Ba₂Ag₂Al (Immm, #71) was studied in HSE06, where its calculated band gap equals 0.00 eV.
MgHg₂Be₂S₅ (Imm2, #44) was studied in GW (G₀W₀@PBEsol), where its calculated band gap equals 1.58 eV.
Within HSE06+D3(BJ), HfPtSe3Te (P3m1) (-0.75% biaxial strain in the (0001) plane) is found to have a calculated band gap of 0.00 eV.
K2PtS2 (Immm) was studied in WC, where its calculated band gap equals 1.07 eV.
Within HSE06, InGa₄As₂Sb₃ (Imm2, #44) is found to have a calculated band gap of 0.43 eV.
Cd5Hg2S6Se (Imm2) was studied in PBEsol, where its calculated band gap equals 0.25 eV.
VSi₄C₅ (P3m1, #156) was studied in N12-SX, where its calculated band gap equals 0.00 eV.
Within HSE06+D3(BJ), Hf₃S₄Se₂ (P3m1, #156) is found to have a calculated band gap of 1.41 eV.
Within optB88-vdW, Hf₆Al₃CN₂ (C2/m, #12) is found to have a calculated band gap of 0.00 eV.
Experimentally, SiO2 (quartz, P3121) at ambient pressure has a band gap of 9.0 eV (approximate). alpha-quartz SiO2 (P3221) (at 3 GPa) was studied in r²SCAN, where its calculated band gap equals 6.83 eV.
In experiments on LaGa2 (P6/mmm), the band gap is 0 eV (a metal, no gap). LaGa₂ (P6/mmm, #191) was studied in OFR2, where its calculated band gap equals 0.00 eV.
NiAgIn4 (P4/mmm) was studied in HISS, where its calculated band gap equals 0.00 eV.
La₂YO₃ (P-3m1, #164) was studied in WC+SOC, where its calculated band gap equals 0.00 eV.
Within optB86b-vdW, Ba₂AuIn₃ (Cm, #8) ((001) biaxial strain, ε = -1.5%) is found to have a calculated band gap of 0.00 eV.
Sc₂Te (I4/mmm, #139) ((001) biaxial strain, ε = -1.5%) was studied in HSE06, where its calculated band gap equals 0.00 eV.
SrGe₂Te₃ (P-3m1, #164) (keeping the SrSn₂Te₃ lattice) was studied in rSCAN, where its calculated band gap equals 1.29 eV.